Calculations on Ni3In (I4/mmm) with AM05 yield a density of states N(E) averaged over approximately EF ± 0.2 eV of 1.334 states/eV per atom and a ⟨vF⟩ of 1.860 10⁵ m/s.
With HSE12, we obtain for CoMn7 (Fm-3m) (constrained to the CoNi7 lattice) a density of states N(E) averaged over approximately EF ± 0.2 eV of 0.186 states/eV per atom, a DOS spin polarization near EF of 12.62 % and a largest on-site spin moment of 3.772 μ_B.
With optB86b-vdW, we obtain for Sc5In (P-62m) a density of states N(E) averaged over approximately EF ± 0.2 eV of 1.842 states/eV per atom.
With DFT-r2SCAN, we obtain for ZrVP (I4/mmm) a density of states N(E) averaged over approximately EF ± 0.2 eV of 0.525 states/eV per atom.
Calculations on ZrTiSi (I4/mmm) with DFT (LDA) yield a density of states N(E) averaged over approximately EF ± 0.2 eV of 0.828 states/eV per atom.
With DFT-PBEsol, we obtain for platinum silicide (PtSi) (P4/nmm) a density of states N(E) averaged over approximately EF ± 0.2 eV of 0.131 states/eV per atom, a shear modulus (VRH average) of 84.82 GPa, an aggregate Young's modulus Y (VRH) of 223.3 GPa, an elastic modulus C11 of 252.0 GPa, an elastic modulus C12 of 177.1 GPa and an elastic modulus C13 of 138.5 GPa.
Calculations on Mo3Ru (P4/mmm) with DFT-HSE06 yield a density of states N(E) averaged over approximately EF ± 0.2 eV of 0.920 states/eV per atom and a ⟨vF⟩ of 4.774 10⁵ m/s.
With LDA (VWN), we obtain for TiNi4Cu (F-43m) (on the lattice of ScNi4Cu) (remark: doubtful) a density of states N(E) averaged over approximately EF ± 0.2 eV of 0.682 states/eV per atom.
Calculations on ZrPtGe2 (P4/nmm) with DFT-r2SCAN yield a density of states N(E) averaged over approximately EF ± 0.2 eV of 0.482 states/eV per atom.
With vdW-DF-cx, we obtain for Ti2Si3 (Fdd2) a density of states N(E) averaged over approximately EF ± 0.2 eV of 0.602 states/eV per atom.
With PBEsol+SOC, we obtain for Gd2AsN (P4/mmm) a density of states N(E) averaged over approximately EF ± 0.2 eV of 0.083 states/eV per atom, a largest on-site spin moment of 6.761 μ_B and a largest single-atom μ_orb (magnitude) of 0.023 μ_B.
Calculations on CaPt3ZnAl (P2/m) with optB88-vdW yield a density of states N(E) averaged over approximately EF ± 0.2 eV of 0.356 states/eV per atom.
Calculations on ZrCu2Sn (Fm-3m) with DFT-PBEsol yield a density of states N(E) averaged over approximately EF ± 0.2 eV of 0.430 states/eV per atom, a ⟨vF⟩ of 4.836 10⁵ m/s, a shear modulus (VRH average) of 32.26 GPa, an aggregate Young's modulus Y (VRH) of 89.39 GPa, an elastic modulus C11 of 155.3 GPa and an elastic modulus C12 of 117.2 GPa.
With DFT-r2SCAN, we obtain for Sc2HfN3 (P-3m1) a density of states N(E) averaged over approximately EF ± 0.2 eV of 0.172 states/eV per atom.
Calculations on TaAu5 (C2/m) with rev-vdW-DF2 yield a density of states N(E) averaged over approximately EF ± 0.2 eV of 0.453 states/eV per atom.
With DFT-r2SCAN, we obtain for BaPt2Li4 (I4/mmm) (on the lattice of BaPt2Au4) a density of states N(E) averaged over approximately EF ± 0.2 eV of 0.534 states/eV per atom.